{"formula": "Ga₃Al₂As₅", "sg": "C2/m", "xc": "r2SCAN", "density of states within about 0.4 eV of the Fermi level [states/eV per atom]": 0.430}
{"formula": "La₂Pt₄Al₃Si", "sg": "P-4m2", "case": "Pd incorporated on the Pt sublattice (site 1 of 3), 1 in 16", "xc": "PBEsol", "density of states within about 0.4 eV of the Fermi level [states/eV per atom]": 0.605}
{"formula": "NbW₇", "sg": "P4/mmm", "case": "Mo incorporated on the W sublattice (site 4 of 4), 1 in 28", "xc": "optB86b-vdW", "density of states within about 0.4 eV of the Fermi level [states/eV per atom]": 0.424}
{"formula": "ZrW₂MoS₈", "sg": "Pmm2", "xc": "LDA", "density of states within about 0.4 eV of the Fermi level [states/eV per atom]": 0.286}
{"formula": "Zr₅TaSi₄", "sg": "P4/m", "case": "neutral interstitial H atom, 30-atom cell", "xc": "r2SCAN", "density of states within about 0.4 eV of the Fermi level [states/eV per atom]": 0.517}
{"formula": "YCuSi", "sg": "P63/mmc", "case": "La substituting for Y, 1 in 8", "xc": "HSE06", "density of states within about 0.4 eV of the Fermi level [states/eV per atom]": 0.263}
{"formula": "TaNb₂WS₈", "sg": "Imm2", "case": "neutral S-site vacancy (site 3 of 4), 24-atom cell", "xc": "rVV10", "density of states within about 0.4 eV of the Fermi level [states/eV per atom]": 0.456}
{"formula": "Zr2GaC", "sg": "R3m", "case": "In substituting for Ga, 1 in 7", "xc": "r2SCAN", "density of states within about 0.4 eV of the Fermi level [states/eV per atom]": 0.366}
{"formula": "Ti6Ir7Al16", "sg": "Fm-3m", "case": "Ni substituting for Al (13-fold site), 1 in 16", "xc": "HSE06", "density of states within about 0.4 eV of the Fermi level [states/eV per atom]": 0.441}
{"formula": "RhAuCuZn", "sg": "F-43m", "case": "neutral Rh vacancy, 32-atom cell", "xc": "TASK", "density of states within about 0.4 eV of the Fermi level [states/eV per atom]": 0.297}
{"formula": "Ge₉Si₂C", "sg": "P3m1", "xc": "r2SCAN", "density of states within about 0.4 eV of the Fermi level [states/eV per atom]": 0.082}
{"formula": "Mo2Zn9Al3", "sg": "P-3m1", "case": "neutral Mo vacancy, 42-atom cell", "xc": "HSE06", "density of states within about 0.4 eV of the Fermi level [states/eV per atom]": 0.233}
{"formula": "HfPt2NiSi4", "sg": "Pm", "case": "neutral Pt vacancy (10-fold site), 32-atom cell", "xc": "r2SCAN", "remark": "doubtful: the cell isn't fully relaxed", "density of states within about 0.4 eV of the Fermi level [states/eV per atom]": 0.365}
{"formula": "MoNi₂Si₃", "sg": "R3m", "xc": "PBEsol", "density of states within about 0.4 eV of the Fermi level [states/eV per atom]": 0.474}
{"formula": "AuSn₄Sb₃", "sg": "Pmn2₁", "case": "neutral Sn-on-Au antisite defect, 32-atom cell", "xc": "r2SCAN", "density of states within about 0.4 eV of the Fermi level [states/eV per atom]": 0.279}
{"formula": "Ti2Mo2S5Se3", "sg": "P3m1", "xc": "rev-vdW-DF2", "density of states within about 0.4 eV of the Fermi level [states/eV per atom]": 0.301}
{"formula": "Ni₃Sb₂As₂", "sg": "P2₁/c", "case": "Co incorporated on the Ni sublattice (8-fold site), 1 in 12", "xc": "r2SCAN", "density of states within about 0.4 eV of the Fermi level [states/eV per atom]": 0.484}
{"formula": "Ba₁₁Sr₃", "sg": "C2/m", "xc": "BEEF-vdW", "density of states within about 0.4 eV of the Fermi level [states/eV per atom]": 1.829}
{"formula": "SrIrCuO₅", "sg": "C2/c", "xc": "HSE06", "density of states within about 0.4 eV of the Fermi level [states/eV per atom]": 0.037, "spin polarisation near the Fermi level [%]": -21.84, "largest spin moment on one atom [μB]": 0.720}
{"formula": "Ba₂RhPdGa", "sg": "P4/nmm", "case": "neutral Pd-on-Ga antisite defect, 30-atom cell", "xc": "r2SCAN", "density of states within about 0.4 eV of the Fermi level [states/eV per atom]": 0.477}
{"formula": "Ru₅Al₆", "sg": "C2/m", "case": "Zn incorporated on the Al sublattice (13-fold site), 1 in 18", "xc": "PBEsol", "density of states within about 0.4 eV of the Fermi level [states/eV per atom]": 0.771}
{"formula": "YbRu₂P₂", "sg": "I4/mmm", "case": "neutral P-on-Ru antisite defect, 25-atom cell", "xc": "r2SCAN", "remark": "doubtful", "density of states within about 0.4 eV of the Fermi level [states/eV per atom]": 1.692}
{"formula": "TiAg₈", "sg": "I4/mmm", "xc": "PBEsol", "density of states within about 0.4 eV of the Fermi level [states/eV per atom]": 0.704, "spin polarisation near the Fermi level [%]": 22.76, "largest spin moment on one atom [μB]": 0.874}
{"formula": "InBP₂", "sg": "P3m1", "case": "Fe incorporated on the In sublattice (site 1 of 2), 1 in 8", "xc": "HSE03", "density of states within about 0.4 eV of the Fermi level [states/eV per atom]": 0.111}
{"formula": "orthorhombic WP₂", "case": "Al incorporated on the W sublattice, 8.33% Al", "xc": "HSE06", "density of states within about 0.4 eV of the Fermi level [states/eV per atom]": 0.139}
{"formula": "CrIr3", "sg": "Pmmn", "case": "neutral Ir vacancy (site 2 of 2), 32-atom cell", "xc": "PBEsol", "density of states within about 0.4 eV of the Fermi level [states/eV per atom]": 0.900}
{"formula": "Ir2NiO6", "sg": "P42/mnm", "xc": "r2SCAN", "density of states within about 0.4 eV of the Fermi level [states/eV per atom]": 0.506, "spin polarisation near the Fermi level [%]": 22.57, "largest spin moment on one atom [μB]": 1.434}
{"formula": "Zr₂TiRh₃", "sg": "Immm", "case": "neutral Rh-on-Zr antisite defect, 36-atom cell", "xc": "HSE12s", "density of states within about 0.4 eV of the Fermi level [states/eV per atom]": 0.434}
{"formula": "Pt₂Te₃", "sg": "C2/m", "case": "Li incorporated on the Pt sublattice (next to 3 Pt and 3 Te), 1 in 12", "xc": "vdW-DF-cx", "density of states within about 0.4 eV of the Fermi level [states/eV per atom]": 0.375}
{"formula": "MgCu6Al", "sg": "Amm2", "xc": "N12", "density of states within about 0.4 eV of the Fermi level [states/eV per atom]": 0.290}
{"formula": "Co₄NiCu", "sg": "P-6", "case": "neutral Co-on-Ni antisite defect, 36-atom cell", "xc": "r2SCAN", "density of states within about 0.4 eV of the Fermi level [states/eV per atom]": 0.770, "spin polarisation near the Fermi level [%]": -64.02, "net spin moment of the cell [μB]": 50.07, "largest spin moment on one atom [μB]": 1.974}
{"formula": "Pt₃AuSb₈", "sg": "R-3", "xc": "WC", "density of states within about 0.4 eV of the Fermi level [states/eV per atom]": 0.314}